ordered Sn0.5Si2Ge0.5C2 (Cm, #8) | r2SCAN (remark: without LO-TO splitting) | ω_max(Γ): 838 cm⁻¹